intermetallic MnNi₇ (P4/mmm) / DFT (r2SCAN) / ΔEf: -0.09 eV/atom
MgAl₂Te₂S₂ (R3̄m) / r2SCAN+rVV10 / ΔEf: -1.04 eV/atom
LaIr2O6 (P-31m) / DFT (r2SCAN) / ΔEf: -1.66 eV/atom
Fe3SnC (Pm-3m) / DFT (PBEsol) / ΔEf: -0.04 eV/atom
olivine Cd₂GeO₄ / r2SCAN+rVV10 / ΔEf: -1.61 eV/atom
MnCo₃Ge₂ (manganese cobalt germanide) (P3̄m1) / DFT (r2SCAN) / ΔEf: -0.17 eV/atom
Sr₃V₂O₈ (strontium vanadium oxide) (R3̄m) / r2SCAN+rVV10 / ΔEf: -3.18 eV/atom
TaTe₄ (tantalum telluride) (P4/mcc) / r2SCAN+rVV10 / ΔEf: -0.28 eV/atom
MgNbH₄ (magnesium niobium hydride) (P4/mmm) / DFT (r2SCAN) / ΔEf: -0.24 eV/atom
austenite (Fe) / DFT (r2SCAN) / ΔEf: 0.10 eV/atom
Ca4Ti4O11 (P1) / DFT (r2SCAN) / ΔEf: -3.30 eV/atom
intermetallic Hf₃NbCo₈ (R3m) / DFT (r2SCAN) / ΔEf: -0.20 eV/atom
ZnVP₂S₆ (C2) / r2SCAN+rVV10 / ΔEf: -0.65 eV/atom
InGeO3 (P-31m) / DFT (r2SCAN) / ΔEf: -1.67 eV/atom
phenakite (Be₂SiO₄) / r2SCAN+rVV10 / ΔEf: -3.06 eV/atom; vs observed: formation enthalpy -512.5 kcal/mol (phenacite, 298 K)
KFeH₄P₄O₁₄ (P1̄) / r2SCAN+U+rVV10 / ΔEf: -2.07 eV/atom
intermetallic Fe₂ReAl (Fm3̄m) / DFT (r2SCAN) / ΔEf: -0.09 eV/atom
intermetallic FeCo₂Al₄ (I4/mmm) / DFT (r2SCAN) / ΔEf: -0.33 eV/atom
KMgPO₄·H₂O (Pc) / r2SCAN+rVV10 / ΔEf: -2.27 eV/atom
SrLaZnRuO6 (Pc) / DFT (r2SCAN) / ΔEf: -2.40 eV/atom
Ga₄SnSb₂Se (I4̄) / r2SCAN+rVV10 / ΔEf: -0.21 eV/atom
Ca2ScSbO6 (P21/c) / DFT (r2SCAN) / ΔEf: -2.97 eV/atom
Ti2V2C3 (C2/m) / DFT (r2SCAN) / ΔEf: -0.82 eV/atom
PbGaO(BO₃) (Pnma) / r2SCANh / ΔEf: -2.10 eV/atom